First-principles data

Q: What does r²SCAN+rVV10 shifted to the HSE06 gap give for C$_{6}$H$_{16}$Cl$_{6}$N$_{4}$O$_{4}$Re (space group P-1, no. 2)?
A: The principal index of refraction at λ = 589 nm with vibration direction 62° from c is 1.70, the principal index of refraction at λ = 589 nm with vibration direction 30° from c is 1.84 and the refractive index at 589 nm in a direction 33° from the b axis is 2.02.

Q: What does r2SCAN give for CaRhZn (space group Imma, no. 74)?
A: The Rh–Zn nearest-neighbor distance is 2.64 Å, the nearest-neighbour spacing d(Zn–Zn) is 2.64 Å and the Ca–Rh nearest-neighbor distance is 2.99 Å.

Task: estimate the r2SCAN result for LaPt3P (space group P4mm).
Answer: B$_{0}$ 167 GPa

Q: What does r2SCAN give for CeCu2NpO2Se2 (space group P4mm)?
A: The magnetization M is 0.38 μB/atom.